## Ag2MgGeS4 (I-4)
r2SCAN's bands fitted to HSE06's (with spin-orbit coupling) results
HSE06+SOC band gap of the bands used: 2.45 eV

## ZrFe3 (Pm-3m)
r2SCAN results
magnetic moment per atom: 1.5 μ_B/atom

## 2H-molybdenum diselenide
r2SCAN+rVV10 results
modulus of rigidity: 27 GPa
elastic modulus (E): 68 GPa

## Bi3InS6 (R3m)
r2SCAN's bands fitted to HSE06's (with spin-orbit coupling) results
HSE06+SOC band gap of the bands used: 0.61 eV

## Ag2BeSiTe4 (I-4), temperature: 600, bands: hse06, doping: 19
r2SCAN's bands fitted to HSE06's (with spin-orbit coupling) results
E_g used (HSE06+SOC, < 0 for band overlap): 1.53 eV

## cubic antiperovskite potassium auride oxide, start: r²SCAN
GW (G0W0 from r2SCAN) results
calculated band gap E_g: 1.6 eV

## BiSc3S6 (P21/m), (100) slab
r2SCAN+rVV10 results
E_surf: 0.8 J m-2

## Ca3PbSe4 (Pmmm)
HSEsol, of the electrons alone, at long wavelengths results
optical birefringence: 0.314
optical index n: 2.618

## ZnPtO3 (R3c)
r2SCAN+rVV10 results
magnetic moment per atom: 0.0 μ_B/atom

## manganese orthotellurate (Mn3TeO6) (R-3)
HSE06 results
largest site-resolved magnetic moment: 4.20 μ_B
saturation magnetic polarisation J_s: 0.00 T
energy of the lowest non-ferromagnetic order relative to the ferromagnetic state: -19 meV per magnetic atom

## Sc3SeS2 (P-3m1)
r2SCAN results
heat of formation: -2.0 eV atom⁻¹

## RaZr2O5 (C2/m), (001) slab
r2SCAN results
E_surf: 0.8 J m-2

## La3AlO6 (Cmc21)
r2SCANh results
calculated minimum vertical gap between the valence and conduction bands: 5.63 eV
ρ_calc: 5.79 g cm⁻³
energy relative to competing phases: 24 meV/atom

## NdCo2Ge2 (I4/mmm)
r2SCAN+rVV10 results
chroma C*: 4
color coordinate L*: 72
red–green coordinate a*: -1
b* value: 4
lowest principal plasma energy: 2.53 eV
intermediate principal plasma energy normalized to the largest: 0.88

## BeCdGe2As4 (I-4)
HSE06 results
minimum direct CB1–CB2 splitting near the CBM (HSE06, up to 5 eV): 0.66 eV

## Ga3SiCN3 (Pm)
MPB, on r2SCAN with the gap of HSE06 results
smallest centre-to-centre separation of a waveguide pair at λ = 1550 nm: 1891 nm

## zinc metasilicate (ZnSiO3) (Cmme)
HSE06 results
magnetic moment per atom: 0.0 μ_B/atom

## Ag2HgI4 (P-42m)
r2SCAN, of the electrons alone, at long wavelengths results
optical birefringence: 0.026
optical index n: 2.280

## NiRhGe4 (P4/mmm)
r2SCAN results
ρ_calc: 7.79 g cm⁻³
energy relative to competing phases: 71 meV/atom
cohesive energy per atom: 4.47 eV atom⁻¹
DOS at the Fermi level: 0.34 per eV per atom

## Ca2PdGa7 (P-4m2)
PBEsol results
heat of formation: -0.5 eV atom⁻¹

## ZnMnTi2O6 (R3), (10-14) slab
r2SCAN results
E_surf: 1.0 J m-2

## chalcopyrite silver aluminum selenide (I-42d)
r2SCAN results
bulk modulus: 59 GPa

## NaRhTe2 (P-3m1)
r2SCAN, intrinsic part, bands filled at 300 K results
unconventional spin Hall conductivity (r²SCAN, spin polarisation along the spin flow): 10 ħ/e S/cm
intrinsic spin Hall conductivity calculated with r²SCAN: -2 ħ/e S/cm

## Ca3Au2Bi (Pnma), (101) surface
r2SCAN+rVV10 results
E_vac − E_F: 2.9 eV

## CaCu4In (F-43m)
r2SCAN results
heat of formation: -0.2 eV atom⁻¹

## Ba4P (Fdd2)
r2SCAN results
volume: 55 A^3/atom

## Sc2InAl (P4/mmm)
r2SCAN results
rms Fermi velocity: 4.26 10⁵ m/s

## Fe13Ga3 (Amm2)
r2SCAN results
calculated band gap E_g: 0.0 eV

## In2Si2O7 (C2/m)
PBE0 results
ε_s: 9

## Hf2ZrN4 (Cmcm)
r2SCAN results
maximum directional lattice thermal conductivity at 300 K from the Boltzmann transport equation with r2SCAN: 19.88 W/m-K
κ_L(isotopically pure)/κ_L(natural) − 1 (r2SCAN, 300 K): 1.2 %

## Tl3Pb4Bi (Pmna)
r2SCAN+rVV10 results
volume: 30 A^3/atom

## In4Te3 (Pnnm)
Slack's formula on r2SCAN+rVV10's elastic constants results
Slack-model lattice thermal conductivity κ_L at 300 K: 0.9 W/m-K